Computed values

| Compound | Symmetry | Case | Method | Remark | Result |
|---|---|---|---|---|---|
| 4H-CSi | P6_3mc, no. 186 | S atom occupying a Si lattice site (S_Si), 4H polytype, charge -1, spin 1/2, on the quasi-cubic site of Si, about Cs symmetry, nucleus: C with 4 Si at 1.88 to 1.89 Å, 2.96 Å from the atom with the most spin, mean of 2 alike | r2SCAN on HSE06 geometries | in a test radical the isotropic part was over 25% off the all-electron value | isotropic ¹³C hyperfine coupling a 20.2 MHz; axial ¹³C hyperfine coupling b (A∥ = a + 2b) 0.29 MHz |
| diamond (C) | - | substitutional Au impurity (Au_C), charge +1, spin 1, about C3v symmetry, nucleus: C with 3 C at 1.49 to 1.51 Å and 1 Au at 1.90 Å, 1.9 Å from the atom with the most spin, mean of 3 alike | PBEsol on HSE06 geometries | - | isotropic ¹³C hyperfine coupling a 12.3 MHz; axial ¹³C hyperfine coupling b (A∥ = a + 2b) 18.6 MHz; net spin on the atom (in its Voronoi cell) 0.307 electrons |